| crystal | space group | method | E_form [eV per atom] |
|---|---|---|---|
| MgFeIr | Imma, orthorhombic | DFT (r2SCAN) | -0.2 |